Calculated properties

| formula | space group | functional | shear modulus [GPa] | Young's modulus [GPa] |
|---|---|---|---|---|
| ordered RbKHg₀.₇₅Cd₀.₂₅Te | P4mm, No. 99 | r2SCAN+rVV10 | 10 | 25 |
| LaZr₄Ru₃Sn | P4/nmm, No. 129 | DFT-r2SCAN | 54 | 140 |